Simulation summary

compound	space group	case	functional	result
HfSiC2	P63mc	-	PET-OMat-S+D3(BJ) (machine-learned potential)	lowest zone-center optical phonon frequency (negative if imaginary) 33.96 cm⁻¹
tetragonal In3P2Sb	No. 119	-	LDA	lowest zone-center optical phonon frequency (negative if imaginary) 42.68 cm⁻¹
Rb2WCl6	Fm-3m	-	r2SCAN	lowest zone-center optical phonon frequency (negative if imaginary) 53.23 cm⁻¹
cubic Zr3GeO8	No. 215	-	rigid-ion Morse (force field)	lowest zone-center optical phonon frequency (negative if imaginary) -61.89 cm⁻¹
rhombohedral TaW6N7	No. 148	-	MACE-MPA-0 (machine-learned potential)	lowest zone-center optical phonon frequency (negative if imaginary) -222.7 cm⁻¹
trigonal ordered In0.5Al0.5N	No. 156	at p = 5 GPa	PBEsol	lowest zone-center optical phonon frequency (negative if imaginary) 138.1 cm⁻¹
hcp cobalt	No. 194	+1.6% biaxial (0001) strain at constant perpendicular cell length	r2SCAN	lowest zone-center optical phonon frequency (negative if imaginary) -327.9 cm⁻¹
rhombohedral PtCoNi2	No. 160	-	EAM (force field)	lowest zone-center optical phonon frequency (negative if imaginary) 67.65 cm⁻¹
wurtzite indium nitride	-	(0001) biaxial strain, ε = -0.75%	PBEsol	lowest zone-center optical phonon frequency (negative if imaginary) 81.61 cm⁻¹
C (carbon)	-	free-standing 2D crystal, uniaxial strain of +2% in the sheet plane, transverse to the shortest primitive vector, no Poisson relaxation	revPBE	lowest zone-center optical phonon frequency (negative if imaginary) 861.3 cm⁻¹
SrTiO3	P4mm	-0.8% biaxial strain in the (001) plane	MACE-MPA-0 (machine-learned potential)	lowest zone-center optical phonon frequency (negative if imaginary) 79.42 cm⁻¹
trigonal ordered Cs0.5K0.5Br	No. 164	+1.5% biaxial (0001) strain at constant perpendicular cell length	PBEsol	lowest zone-center optical phonon frequency (negative if imaginary) 48.94 cm⁻¹; average electronic part of the relative permittivity 2.623
cubic titanium carbide	-	+2% axial strain along [001] at fixed cross-section	PBEsol	lowest zone-center optical phonon frequency (negative if imaginary) 490.1 cm⁻¹
rhombohedral ordered SnS0.5Se0.5	No. 166	-3% biaxial (10-10) strain at constant perpendicular cell length	PET-OMAD-S (machine-learned potential)	lowest zone-center optical phonon frequency (negative if imaginary) 63.51 cm⁻¹
NaCuS	P4/nmm	-	LDA	lowest zone-center optical phonon frequency (negative if imaginary) 91.07 cm⁻¹
ZrAl2Sn	Pmm2	-	PET-OMat-S (machine-learned potential)	lowest zone-center optical phonon frequency (negative if imaginary) 72.25 cm⁻¹